Computed values

orthorhombic PbBa₂F₆ (space group Immm), +1.6% equibiaxial strain in (010), other strain components zero; GGA-PBEsol; lowest zone-centre optic mode frequency (negative when imaginary): -30.70 cm-1
monoclinic Ag₂SiTe₃ (space group P2₁/c); r²SCAN (remark: without LO-TO splitting); highest-frequency Γ mode without LO–TO splitting: 378 cm-1
trigonal Zn₃HgCd₂O₆ (space group P3m1); GGA-PBEsol (remark: without LO-TO splitting); highest-frequency Γ mode without LO–TO splitting: 560 cm-1
Pd2B (space group P63/mmc); AM05; heat of formation: -0.18 eV atom⁻¹